Calculated properties

Nb3HfSi4 (space group Pm), uniaxially strained by +1.2% along [100] by PET-OMat-S (machine-learned potential) -> cell volume per atom 16.0 A^3/atom
PF4Br (space group P4/nmm) by GGA-PBE -> cell volume per atom 19.4 A^3/atom
VMoTe2Se2 (space group P3m1), +0.5% biaxial strain parallel to (0001) by rev-vdW-DF2 -> cell volume per atom 22.8 A^3/atom
CuPt-ordered GaP0.5As0.5 by LDA -> cell volume per atom 20.8 A^3/atom
VTiO4 (space group Pc) by GGA-PBEsol -> cell volume per atom 10.1 A^3/atom
ordered Ge0.75Si0.25O2 (space group Cmmm), +0.5% biaxial strain parallel to (001) by PET-OMAD-S (machine-learned potential) -> cell volume per atom 9.1 A^3/atom
CdCuAl2 (space group P-3m1) by GGA-PBE -> cell volume per atom 19.0 A^3/atom
OsZnBa2O6 (space group Fm-3m) by MACE-MPA-0 (machine-learned potential) -> cell volume per atom 13.9 A^3/atom
Au3Sn (space group P-6m2), at 7.5 GPa by AM05 -> cell volume per atom 18.1 A^3/atom
chromium orthoniobate (space group Cmmm), ISPIN = 1 by GGA-PBE -> cell volume per atom 10.8 A^3/atom
Ni6TaGe3Si3 (space group P-6m2) by PET-OMat-S (machine-learned potential) -> cell volume per atom 12.7 A^3/atom
SiGe2N4 (space group P21/m) by r²SCAN -> cell volume per atom 11.7 A^3/atom